First-principles data

At the harmonic transition-state theory on RPBE//rev-vdW-DF2 level, the reaction AlH(N(CH3)2)2* → AlH(N(CH3)2)* + N(CH3)2* on Al-terminated γ-TiAl(110) shows a log10 of the forward rate constant in s⁻¹ (200 °C) of 4.6, a log10 of the forward rate constant in s⁻¹ (300 °C) of 6.3, a log10 of the forward rate constant in s⁻¹ (400 °C) of 7.4, a log10 of the backward rate constant in s⁻¹ (300 °C, per site at unit coverages) of 8.3 and a log10 of the reaction probability per collision from the gas (300 °C) of -0.2. At the PBE0-D3(BJ)//ωB97X-D3(BJ) level, the gas-phase dissociative ionization e⁻ + ZrCp(OH)2 → Zr(OH)2⁺ + Cp + 2 e⁻ (remark: not checked against measurements) shows a thermochemical threshold energy at 0 K of 10.64 eV. According to r2SCAN, an In atom (bonded to 6 O; 2.58 Å from the defect) at an O vacancy (charge 0; the missing O was bonded to 4 In; nearest metals In at 1.7 Å, In at 1.9 Å, In at 2.1 Å, In at 2.6 Å and Zn at 3.2 Å) in amorphous phase of In-Ga-Zn-O with 5:1:3 cation stoichiometry (remark: not checked against measurements; a learned potential made the glass; it may ionize in a larger cell; with the core hole its sign may differ) has an initial-state In 1s binding-energy shift (relative to its element's mean in the defect-free film) of 0.02 eV and an initial-state In 1s binding-energy shift (relative to the same atom without the defect) of -0.22 eV. At the RPBE//r²SCAN+rVV10 level, the reaction HBr(g) → HBr(surface, split or whole) on HBr-covered InP(110) (2.0 HBr/nm², initially bare) (A = 1.47 nm² per surface cell) (remark: r2SCAN+rVV10 missed its lab check on metals) shows a mean reaction energy (from zero up to this coverage) of -1.25 eV and a mean reaction energy (from 0.7 per nm² up to this coverage) of -1.29 eV. According to transition-state theory on rev-vdW-DF2//r²SCAN+rVV10 (no better than guessing on published processes), the initial uptake of SiCl4 with no inhibitor on bare Si0.5Ge0.5(100), with buckled dimers (p(2×2)) versus amorphous SiO2 with 4.1 OH per nm² (precursor pressure at the surface 10 Pa) (remark: this method missed its lab check on sticking probabilities; first steps on ideal surfaces, not a film's selectivity; one patch of a glass that a learned potential made; the reference surface relaxed to a lower form; the slab has a lower form; this approach missed its lab check on selectivity; uptake on bare SiGe is rough) has a log10 of the uptake rate on bare SiGe over that on SiO2 (400 °C) of 5.2. At the DD-PBE0 on HSE06 geometries level, v$_{Ga}$ in cubic gallium phosphide (charge -1, spin 1, about C3v symmetry, nucleus: Ga with 4 P at 2.36 to 2.37 Å, 4.58 Å from the atom with the most spin, mean of 6 alike) (remark: the isotropic part lacks core polarization) shows an isotropic ⁶⁹Ga hyperfine coupling a of -4.18 MHz and an axial ⁶⁹Ga hyperfine coupling b (A∥ = a + 2b) of -0.12 MHz. According to HSE06 (relaxed in HSE06), a substitutional nitrogen impurity (N_O) in amorphous In-Ga-Zn-O of composition In:Ga:Zn = 3:2:1 (O site with bonds of 1.88 Å to Ga, 1.98 Å to Zn, and 2.36 and 2.58 Å to In before substitution) (remark: a learned potential made the glass; not checked against measurements, and a related check on crystals missed; one site in one model) has a reaction energy of filling the O vacancy (negative if favourable) (from ½N2, charge 0 when empty and -1 when filled, Fermi level at the conduction band minimum) of -0.78 eV and a reaction energy of filling the O vacancy (negative if favourable) (from ½N2, charge +2 when empty and -1 when filled, Fermi level at the conduction band minimum) of -0.86 eV. According to r²SCAN+rVV10, a neutral P atom on Si's site in clean As-terminated Si(001)-(2×1) (lateral cell area of 2.36 nm²) (remark: this method missed its lab check) has a segregation energy from the ninth atomic layer to the second atomic layer (negative if favourable) of 0.36 eV, a segregation energy from the ninth atomic layer to the third atomic layer (between the dimer rows) (negative if favourable) of 0.30 eV, a segregation energy from the ninth atomic layer to the third atomic layer (under a dimer row) (negative if favourable) of -0.23 eV, a segregation energy from the ninth atomic layer to the fourth atomic layer (between the dimer rows) (negative if favourable) of 0.20 eV, a segregation energy from the ninth atomic layer to the fourth atomic layer (under a dimer row) (negative if favourable) of -0.13 eV and a segregation energy from the ninth atomic layer to the sixth atomic layer (negative if favourable) of 0.01 eV. At the optB88-vdW//r²SCAN+rVV10 level, 1,3-diisopropylimidazol-2-ylidene adsorbed on clean Mo(110) (slab cell with a surface area of 1.12 nm²) (remark: not checked against measurements) shows a molecular adsorption energy (negative if bound) of -3.43 eV. According to B2GP-PLYP-D3(BJ)//ωB97X-D3(BJ), the gas-phase dissociative electron attachment e⁻ + Pt(acac)2 → Pt(acac) + acac⁻ (acac: acetylacetonato) (remark: not checked against measurements) has a thermochemical threshold energy at 0 K of 2.22 eV. At the r²SCAN+rVV10 level, a surface O atom (bonded to H and Si, and to Hf of the adsorbate; donating an H bond to O; 0.1 Å below the adsorbate-free surface's top heavy atom) beside intact adsorbed HfBr4 on α-cristobalite SiO2(101) with 4.9 single silanols per nm² (coverage 0.61 per nm²) shows a bond length O-H of 0.99 Å, a bond length O-Si of 1.70 Å, a bond length O-Hf (to the adsorbate) of 2.26 Å and a hydrogen-bond length from H to its acceptor (donated to O) of 1.95 Å. At the r²SCAN with spin–orbit coupling level, La$_{3}$Al (Pm$\bar{3}$m) (relaxed using the r2SCAN functional) (remark: the lattice has imaginary phonons at 295 K in one or more functionals) shows a product ρλ of resistivity and mean free path (constant mean free path) of 11.8 ×10⁻¹⁶ Ω m². At the harmonic transition-state theory on r²SCAN+rVV10//rev-vdW-DF2 level, the reaction HCl* → Cl* + H* on Ni/Si-terminated NiSi(111) precovered with 3.5 Cl per nm² (lateral cell area: 1.16 nm²) (remark: the same calculation in rev-vdW-DF2 missed its lab check on clean surfaces' barriers; the layer rearranges into a higher form than its reference, and a lower one may exist) shows a log10 of the backward rate constant in s⁻¹ (300 °C, per site at unit coverages) of 1.1. At the r²SCAN+rVV10//rev-vdW-DF2 level, the reaction Ti(cyclo[CCHCHCHCH])* → Ti* + cyclo[CCHCHCHCH]* on Si-terminated C54-TiSi2(111) precovered with 2.2 Ti(Cp) per nm² (lateral cell area: 1.82 nm²) (remark: this method puts whole depositions too far uphill; the program warned about an electronic state) shows a reaction energy (each species adsorbed separately) of 1.68 eV. At the RPBE//rev-vdW-DF2 level, the reaction CHOH* → COH* + H* on Al-terminated Al3Ti(110) (remark: not checked against measurements) shows a reaction energy (each species adsorbed separately) of 0.19 eV. According to r2SCAN, O$_{i}$ in hexagonal gallium nitride (charge 0, Cs symmetry, atom: the defect's O, with 1 N and 2 Ga as neighbours) has an on-site force constant (stiffest axis, with all other atoms held) of 40.4 eV/Å², an on-site force constant (middle axis, with all other atoms held) of 17.9 eV/Å² and an on-site force constant (softest axis, with all other atoms held) of 1.97 eV/Å². At the LAK on r²SCAN geometries level, an O atom (bonded to 1 In, 1 Ga and 2 Zn; 3.71 Å from the defect) at interstitial H (charge -1; as a hydroxyl; nearest metals Ga at 2.3 Å, Ga at 2.6 Å, In at 2.9 Å, Ga at 2.9 Å and Zn at 3.0 Å) in amorphous InGaZnO4 (cooled at 270 K/ps) (remark: such values missed their lab check; a learned potential made the glass; metals trap two of the electrons, and in HSE06 such forms are almost never as stable as charge +1; includes a lasting rearrangement of the glass) shows a quadrupole coupling C_Q of ¹⁷O of 3.10 MHz. At the ωB97M-V//ωB97X-D3(BJ) level, the gas-phase dissociation Ir(C5Me5)(C2H4) → Ir(C5Me5) + C2H4 (remark: not checked against measurements; a ground state's spin is unsure) shows a bond dissociation energy at 0 K of 2.96 eV. At the PBE0-D3(BJ) level, the gas-phase reaction Al(CH2CHCH2)(N(CH3)2)2 → Al(N(CH3)2) + CH3N(CH3)CH2CHCH2 (remark: not checked against measurements) shows a reaction enthalpy at 298 K of 212.3 kJ/mol and a reaction entropy at 298 K and 1 bar of 156 J/(mol K). According to ωB97M-V//ωB97X-D3(BJ), gaseous InMe2(NEtMe) (name: (ethylmethylamido)dimethylindium) has a N 2p share of the orbital emptied by vertical ionization of 72 %, a H 1s share of the orbital emptied by vertical ionization of 13 %, a C 2p share of the orbital emptied by vertical ionization of 6 %, a In 5p share of the orbital emptied by vertical ionization of 6 % and a root-mean-square radius of the orbital emptied by vertical ionization of 1.6 Å. At the ωB97M-V//ωB97X-D3(BJ) level, gaseous MnI2 (name: manganese diiodide) (remark: not checked against measurements; spin-contaminated) shows an adiabatic ionization energy of 9.49 eV. According to ωB97M-V/C-PCM//B3LYP-D4, the aqueous cleavage of the Si-Si bond of SiF-Si across the dimer of a nine-atom cage cut from Si(100) and capped with H (a cluster model of silicon) by F⁻ (3 further explicit waters, etchant at 1 mol/L, associative path) (remark: this method missed its lab check; in ωB97M-V/SMD it lies below a neighboring minimum, so is no barrier from that side) has a Gibbs energy of the first transition state relative to the separated reactants (Si-F forms, 25 °C) of 28.1 kJ/mol. At the PBE0-D3(BJ)//ωB97X-D3(BJ) level, the homogeneous gas reaction in which CuCl oxidatively adds H$_{2}$ to afford CuH$_{2}$Cl (remark: the same calculation in ωB97M-V missed its lab check on activation energies) shows an activation enthalpy at 298 K (from separated reactants, triplet path) of 295.0 kJ/mol. According to r2SCAN, N at the Σ5 (001) twist GB in fcc Cu (areal solute density 1/0.64 nm⁻²) (remark: this method missed its lab check) has a segregation energy from an interstitial site in bulk Cu (negative if bound) (most stable site) of -0.64 eV. According to PBEsol, monoclinic (P21/c) ZrO2 with Mg on 3.12% of the cation sites and compensating vacancies on 1.56% of the O sites (clamped to the polar phase's (001) plane at +1% biaxial strain, in its own lowest orientation, one quasi-random Zr31MgO63 cell) (remark: not checked against measurements) has an energy relative to the polar Pca21 film of -49.2 meV per formula unit. According to PBEsol, wurtzite Al$_{0.75}$Sc$_{0.25}$N with 12.5% La on the cation sublattice (cell and ions relaxed to zero stress, one Al$_{30}$Sc$_{12}$La$_{6}$N$_{48}$ SQS cell, single ferroelectric domain) (remark: not checked against measurements) has a piezoelectric constant e33 of 2.36 C/m², a piezoelectric constant e31 of -0.76 C/m², a piezoelectric constant e15 of -0.47 C/m² and a piezoelectric constant e31,f of a clamped film of -2.12 C/m². At the ωB97X-D3(BJ) level, the product complex for the gas-phase ligand-exchange reaction RhCl(PF3)2 + Zn(C2H5)2 → Rh(C2H5)(PF3)2 + Zn(C2H5)Cl (singlet) shows a Rh-Cl distance (bond that the reaction breaks) of 2.44 Å, a Rh-Cl Mayer bond order (bond that the reaction breaks) of 0.50, a Zn-C distance (bond that the reaction breaks) of 2.89 Å, a Zn-C Mayer bond order (bond that the reaction breaks) of 0.08, a Rh-C distance (bond that the reaction forms) of 2.10 Å and a Rh-C Mayer bond order (bond that the reaction forms) of 0.84. According to r²SCAN on r²SCAN+rVV10 geometries, an Al atom (bonded to 3 C) of gaseous trimethylaluminium (AlMe3) (in the isolated-molecule limit) has a Bader charge of Al (ground state) of 2.25 e and a Bader charge of Al (with the core hole, counting its charge) of 2.28 e. According to ωB97X-D3(BJ), the initial complex of Al(CH$_{3}$)$_{2}$Cl with BH$_{3}$ on the gas-phase ligand-exchange pathway to AlH(CH$_{3}$)$_{2}$ + BH$_{2}$Cl (spin-zero state) has an entropy at 298 K and 1 bar relative to the separated reactants of -159.8 J/(mol K), a Al-B distance (additional bond between the two reactants) of 2.13 Å, a Al-B Mayer bond order (additional bond between the two reactants) of 0.36, a C-B distance (additional bond between the two reactants) of 1.70 Å, a C-B Mayer bond order (additional bond between the two reactants) of 0.81 and a total Hirshfeld charge on the first reactant's atoms of 0.20 e. At the HSE06 level, defect complex of an oxygen vacancy and an added hydrogen atom near the a-HfO$_{2}$/a-InGa$_{3}$Zn$_{2}$O$_{8}$ heterointerface (distance from interface 2 into the amorphous HfO$_{2}$: 0.1 Å) (remark: one site in one model; the passivant doesn't stay bonded at the defect) shows a net spin moment (charge state +3) of 0.00 μB, a length of the H atom's shortest bond, to O (charge state +3) of 1.016 Å and an intrinsic atomic orbital (IAO) charge of the H atom (charge state +3) of 0.34 e. According to PBEsol, hcp osmium has a lattice constant a of 2.729 Å and a lattice constant c of 4.308 Å. Experiment gives it a = 2.73 Å (hexagonal). At the ωB97M-V//ωB97X-D3(BJ) level, the gas-phase dissociation EtCp⁻ → C7H8 (SMILES CCC1=CC=C[C]1) + H⁻ (parent molecule: ethylcyclopentadienyl radical) (remark: not checked against measurements) shows a dissociation energy at 0 K of 5.81 eV.